RPBE on rescaled PBEsol geometries run on platinum in Fm-3m, freestanding (111) thin film (t = 2.94 nm), 13 monolayers, 300 K, transport along [10-1] (remark: not checked against measurements) finished: ballistic conductance per unit width = 67.6 G₀/nm, conductance per unit cross-section in the ballistic limit = 1.75 ×10¹⁵ S/m², area-normalized ballistic conductance relative to bulk = 0.869, (σ/τ)/(σ/τ)_bulk at equal constant τ = 0.712
rev-vdW-DF2 run on SiI2 on Mo(111) (remark: this method missed its lab check on binding energies) finished: harmonic Gibbs free energy of adsorption at 10 Pa and 200 °C = -2.73 eV, harmonic Gibbs free energy of adsorption at 10 Pa and 300 °C = -2.47 eV, harmonic Gibbs free energy of adsorption at 10 Pa and 400 °C = -2.21 eV
LAK on r2SCAN geometries run on InGaZnO4 (amorphous, quench rate = 3 K/ps), O atom (neighbours Ga at 1.82 Å (which has 4 O), Ga at 1.84 Å (4 O), In at 2.23 Å (6 O); 2.35 Å from the defect) at interstitial H (charge -1; as H on metal; nearest metals Ga at 1.6 Å, Zn at 2.0 Å, Ga at 2.7 Å, Ga at 2.8 Å and Zn at 3.0 Å) (remark: such values missed their lab check; a learned potential made the glass; usually not the lowest form at this charge) finished: ¹⁷O quadrupole coupling constant (C_Q) = 4.12 MHz, η (EFG) = 0.62
r2SCAN-D4/SMD//B3LYP-D4 with 12 explicit outer waters run on reaction of [RuF(OH)(H2O)4]²⁺ with HF in water to give [RuF2(H2O)4]²⁺ and H2O (remark: not checked against measurements, and ωB97M-V/SMD's mean absolute error on binding constants is 1.8 log units; a structure keeps a stray imaginary mode) finished: decimal logarithm of the equilibrium constant K at 25 °C = -1.4
r2SCAN-D4/SMD//B3LYP-D4 run on conversion of HF and GeHF2(GeH3) to GeHF3 and GeH4 in an aqueous medium, 1 M undissociated species in pure water, implicit solvent only (remark: checked against only a few measurements; the continuum hydrates HF too weakly) finished: change in Gibbs energy on reaction at 25 °C = -31.0 kJ mol⁻¹
DFT (PBEsol) run on bare Co(0001) surface, band of the symmetric C-H stretch of CH2 bonded to C and S (one mode per cell) at the reacting site after the step EtSH → SEt* + H* (EtSH dissociates at a bond to H), 0.8 nm² surface cell (remark: the product may have lower forms) finished: average length of the bonds undergoing the stretching vibration = 1.103 angstrom
rev-vdW-DF2 run on the reaction Si2H6* → SiH3SiH2* + H* on Si-terminated C54-TiSi2(111) precovered with 8.8 Br per nm², 1.36 nm² cell (remark: not checked against measurements; the surface itself rearranges; the layer rearranges into a higher form than its reference, and a lower one may exist; an adsorbed state may be short-lived; the layer has a lower arrangement that the search missed; the search may have missed a lower arrangement of the layer; may include a further rebuilding of the surface; the layer is metastable) finished: reaction energy with each species adsorbed separately = 0.15 eV
HSE06 hybrid DFT run on hexagonal La2O3 in P-3m1, N on O's site next to a vacancy of O, in its lowest form at each charge (remark: the supercell may bias an open shell's anisotropy; its two charges lie on unlike sites or axes; not checked against measurements) finished: (+1/0) charge transition level above the VBM at -1.5% hydrostatic volume change = 3.870 eV, (+1/0) charge transition level above the VBM at +1.5% hydrostatic volume change = 3.819 eV, CTL (+1/0) referenced to the valence band edge, -2% in-plane biaxial strain on (001) = 4.104 eV, CTL (+1/0) referenced to the valence band edge, +2% in-plane biaxial strain on (001) = 3.553 eV, ε(+1/0) − E_VBM for the lowest-energy orientation under [100] uniaxial stress at -1% strain = 3.843 eV, ε(+1/0) − E_VBM for the lowest-energy orientation under [100] uniaxial stress at +1% strain = 3.822 eV
DFT (PBEsol) run on wurtzite GaN co-doped with Mg (12.5% of cation sites) and Ti (12.5% of cation sites), zero external stress, random alloy modelled by one Ga36Mg6Ti6N48 SQS (remark: not checked against measurements) finished: static dielectric tensor component ε_11 = ε_22 at constant strain (3 ∥ c) = 11.21, ε_∥(0) for E ∥ c at fixed strain = 13.15
r2SCAN meta-GGA run on α-silicon nitride, Pd_Si center, Wyckoff position 6c, coordinated by 4 N at an average distance of 1.74 Å (remark: this charge state isn't settled) finished: d_min(Pd–N), q = 0 = 1.92 angstrom, magnitude of the Pd displacement from its lattice site for defect charge 0 = 0.30 angstrom, d_min(Pd–N), q = -1 = 1.98 angstrom, magnitude of the Pd displacement from its lattice site for defect charge -1 = 0.36 angstrom, d_min(Pd–N), q = -2 = 2.04 angstrom, magnitude of the Pd displacement from its lattice site for defect charge -2 = 0.35 angstrom
r2SCAN-D4//ωB97X-D3(BJ) run on gaseous CF2Br, name: bromodifluoromethyl radical finished: first adiabatic ionization energy = 8.43 eV
r2SCAN meta-GGA run on amorphous In-Ga-Zn-O (In:Ga:Zn = 2:1:2), O atom (bonded to 1 In, 1 Ga and 1 Zn; 3.94 Å from the defect) at an O vacancy (charge +2; the missing O was bonded to 3 In; nearest metals In at 2.2 Å, In at 2.9 Å, In at 3.0 Å, Zn at 3.1 Å and Ga at 3.6 Å) (remark: such values missed their lab check; a learned potential made the glass) finished: ¹⁷O quadrupole coupling constant (C_Q) = 5.94 MHz, η (EFG) = 0.33
binary-encounter-Bethe (BEB) theory on Hartree-Fock orbitals with an ωB97M-V threshold run on gaseous ScCl2(SH), name: dichloro(sulfanyl)scandium (remark: not checked against measurements; Hartree-Fock's electronic state may differ from DFT's) finished: total cross section for ionization by electron impact at 12 eV = 0.330 Å², total cross section for ionization by electron impact at 15 eV = 1.99 Å², total cross section for ionization by electron impact at 20 eV = 5.48 Å², total cross section for ionization by electron impact at 30 eV = 9.62 Å², total cross section for ionization by electron impact at 50 eV = 12.6 Å², total cross section for ionization by electron impact at 70 eV = 13.1 Å²
DFT (PBEsol) run on rock-salt scandium bismuthide in Fm-3m, relaxed using the r2SCAN functional (remark: without dispersion, so weakly bound layers or chains may lie too far apart) finished: G/A (ballistic) across (001) = 0.172 ×10¹⁵ S/m², G/A (ballistic) across (110) = 0.178 ×10¹⁵ S/m², G/A (ballistic) across (111) = 0.182 ×10¹⁵ S/m²
rev-vdW-DF2//r2SCAN+rVV10 run on amorphous Al2O3 with 7.2×10¹⁴ OH/cm², reaction OH* + OctSH → C8H17S* + H2O (OctSH = 1-octanethiol), surface cell area 2.22 nm² (remark: not checked against measurements; one patch of a glass that a learned potential made; the slab has a lower form) finished: reaction energy to the adsorbed products, relative to the separated reactants = -0.32 eV, ΔE_rxn (separated reactants → separated products) = 0.03 eV, energy of the separated products relative to the separated reactants, with surface annealing = -0.12 eV, desorption energy E_des of the gas-phase product = 0.35 eV
HSE06 ΔSCF on r2SCAN+rVV10 geometries run on CH3-terminated amorphous SiO2 (4.1 Si-CH3 nm⁻²), O atom (in C2H4O2; bonded to C, and to Si of the surface) of reacted acetic acid (turned into C3H7O2 (with CH3 from the slab, on Si)), coverage = 0.69/nm2 (remark: not checked against measurements; one small patch, and a learned potential made the glass; other products may be lower) finished: O 1s XPS chemical shift referenced to the O atom bonded to C in the free AcOH molecule = -1.49 eV
r2SCAN meta-GGA run on amorphous Ga2O3, O atom (bonded to 3 Ga; 3.24 Å from the defect) at interstitial H (charge -1; as H on metal; nearest metals Ga at 1.6 Å, Ga at 2.3 Å, Ga at 2.6 Å, Ga at 2.7 Å and Ga at 3.1 Å) (remark: such values missed their lab check; a learned potential made the glass; usually not the lowest form at this charge; includes a lasting rearrangement of the glass) finished: ¹⁷O quadrupole coupling constant (C_Q) = 6.53 MHz, η (EFG) = 0.10
DD-PBE0 run on F on O's site in amorphous In-Zn oxide (In:Zn = 5:1), at an O site originally bonded to In at 2.09 Å, In at 2.10 Å, In at 2.16 Å, Fermi level at the conduction band minimum, against ½F2 and ½O2 (remark: a learned potential made the glass; not checked against measurements; one site in one model; may include the glass's own relaxation) finished: defect formation energy E^f[X^q] for q = +1 = -1.08 eV
r2SCAN ΔSCF on r2SCAN+rVV10 geometries run on OH/H2O-terminated AlN(0001) (3:1, one adsorbate on each top Al atom), surface O atom (bonded to H and Al, and to Hf of the adsorbate; donating an H bond to O; level with the adsorbate-free surface's top heavy atom; one of 3 alike) beside reacted HfCl4 (split into Cl3Hf (on O) and Cl (with no bond to the surface)), coverage = 1.00/nm2 (remark: its lab check passed, but had no case like this; the slab has an unscreened polarization field; the surface is metastable, as it has a lower form; the slab's own field lowers the top's lines by roughly 0.55 eV against the substrate's; other products may be lower) finished: O 1s binding energy (referenced to the vacuum level of the adsorbate-free surface, calibrated to one measured line) = 536.71 eV
HSE06 on r2SCAN geometries run on gallium nitride in P63mc, substitutional Bi on the N site at the (0001) extrinsic stacking fault, q = 0 (remark: not checked against measurements) finished: segregation energy at the site closest to the fault plane (negative = bound) = -0.113 eV, E_seg at the most stable site near the fault, negative for binding = -0.159 eV
harmonic transition-state theory on rev-vdW-DF2 run on the reaction Co(CO)2(NO)* → Co(CO)2* + NO* on Al/Co-terminated CoAl(110) (remark: this method missed its lab check on barriers) finished: log10(k_f/s⁻¹) at 200 °C = 3.1, log10(k_f/s⁻¹) at 300 °C = 4.7, log10(k_f/s⁻¹) at 400 °C = 5.8, log10(k_rev/s⁻¹) at 300 °C, per site at unit coverages = 4.2
harmonic transition-state theory on rev-vdW-DF2 run on reaction Ta(CH3)* + H* → Ta* + CH4* on Al-terminated Al3Ta(110) (remark: this method missed its lab check on barriers; the saddle is only one stage's, and another may be higher; DFT didn't follow the whole path) finished: log10(k_rev/s⁻¹) at 300 °C, per site at unit coverages = 7.2
rev-vdW-DF2 run on Mo(PF3)2 adsorbed on Si-terminated hexagonal MoSi2(10-11) finished: net QTAIM charge on the adsorbate = 0.01 e, work function shift on adsorption at 1 adsorbate per 1.07 nm² = 0.35 eV, largest harmonic frequency of the adsorbed species = 838 cm⁻¹
DFT (PBEsol) run on Er-doped wurtzite AlN with Er on 4.17% of cation sites, zero external stress, random alloy modelled by one Al46Er2N48 SQS (remark: the same calculation in r2SCAN+rVV10 missed its lab check) finished: ion-clamped dielectric constant perpendicular to c = 4.69, ion-clamped dielectric constant parallel to c = 4.91
scalar-relativistic r2SCAN run on Sn–W pair (neutral atoms, isolated), most stable electronic state found, E = 0 for the dissociated atoms (remark: not checked against measurements) finished: V(r = 0.9 Å) = 446.1 eV, V(r = 1 Å) = 282.0 eV
RPBE ΔSCF on r2SCAN+rVV10 geometries run on 0.25 ML O(hcp)/Ru(0001)-(2×2), Cl atom (bonded to Si, and to Ru of the surface) of intact adsorbed SiCl2, coverage = 0.99/nm2 (remark: its lab check passed, but had no case like this; a bond of the surface opens) finished: E_B(Cl 2p3/2) (E_F = 0, calibrated to one experimental line) = 198.80 eV
a collision-limit estimate on ωB97M(2)//PBE0-D3(BJ) run on gas-phase reaction SnMe3(SiH3) → SnMe2(SiH3) + Me (remark: not checked against measurements) finished: log10(k∞,max/s⁻¹) at 200 °C = -13.3, log10(k∞,max/s⁻¹) at 300 °C = -7.7, log10(k∞,max/s⁻¹) at 400 °C = -3.8
DFT (PBEsol) run on Ru(0001)/bcc Ta(110) CSL heterointerface containing C, one solute atom per 0.76 nm², with Ta strained 0.2% and -1.8% to fit a 6:5 surface-cell match at 19.5° rotation (remark: the same calculation in r2SCAN missed its lab check; an idealized interface, with no sites tried inside the Ta; the conductor would break within itself first) finished: ΔW_sep per solute atom (Rice-Wang), solute on the Ru fracture surface, negative for embrittlement = 0.14 eV
optB88-vdW//rev-vdW-DF2 run on CH3C(CH2)NH2 adsorbed on Al-terminated theta-CuAl2(001) (remark: the same calculation in rev-vdW-DF2 missed its lab check) finished: E_ad (negative = bound) = -1.89 eV, energy of formation from CH4(g), NH3(g) and H2(g) = 1.33 eV
r2SCAN meta-GGA run on gallium arsenide, (As_Ga–O_As) defect complex, q = -1, point group Cs (remark: may depend on the cell's size and k-points) finished: ⟨d(O–Ga)⟩ over 2 Ga neighbors of the defect O = 1.872 angstrom, total spin magnetic moment = 0 μ_B
HSE06 on r2SCAN+rVV10 geometries run on La_Zr–V_O complex at the 180° (100) domain wall in orthorhombic Pca2_1 ZrO2, with the tetragonal pattern reversed and the polar layers in register, charge +1, defect at (0, 0, 0) and (0.25, -0.25, 0.25) of the non-polar parent's cell, 3-fold O site, one defect per 51 Å² of wall, wall moving with oxygen crossing the cation plane (remark: not checked against measurements) finished: E_b of the pristine domain wall (same wall area) = 0.079 eV
B2GP-PLYP-D3(BJ)//ωB97X-D3(BJ) run on gas-phase dissociative ionization e⁻ + SnCl(OEt) → Sn(OEt) + Cl⁺ + 2 e⁻ (remark: not checked against measurements) finished: 0 K thermochemical threshold energy = 17.05 eV